First-principles data

rev-vdW-DF2//r2SCAN+rVV10 run on clean TiN(100), diethylzinc adsorbed on a full inhibitor layer of aniline (bound by aniline → C6H6N* + ½ H2; 4.5 per nm²), less one molecule per cell,, surface cell area 1.78 nm² (remark: not checked against measurements; its electronic state is in doubt) finished: molecular adsorption energy (negative if bound) = -0.72 eV
rev-vdW-DF2//r2SCAN+rVV10 run on methylated amorphous SiO2 with 2.8 Si-CH3/nm² and 1.4 OH/nm² (model of SiOCH), bis(1-dimethylamino-2-propoxo)copper adsorbed on a full inhibitor layer of (dimethylamino)trimethylsilane (bound by SiMe3(NMe2) + H* → SiC3H9* + C2H7N; 0.7 per nm²), surface cell area 1.45 nm² (remark: not checked against measurements; one patch of a glass that a learned potential made; the slab may have a lower form) finished: molecular adsorption energy (negative if bound) = -0.79 eV
optB88-vdW//r2SCAN+rVV10 run on a-HfO2 (6.7 OH/nm²), (cyclopentadienyl)tris(dimethylamido)hafnium adsorbed on a full inhibitor layer of CF3COOH (bound by CF3COOH + OH* → C2O2F3* + H2O; 4.2 per nm²), less one molecule per cell,, surface cell area 1.19 nm² (remark: not checked against measurements; one patch of a glass that a learned potential made) finished: molecular adsorption energy (negative if bound) = -1.17 eV
optB88-vdW//r2SCAN+rVV10 run on wurtzite-phase ZnO(0001) hydroxylated to a coverage of 5.6 bridge-bonded OH per nm², bis(ethylcyclopentadienyl)ruthenium adsorbed on a full inhibitor layer of butanethiol (bound by BuSH + OH* → C4H9S* + H2O; 5.5 per nm²), surface cell area 1.44 nm² (remark: not checked against measurements; the polar slab has an unscreened field) finished: molecular adsorption energy (negative if bound) = -0.66 eV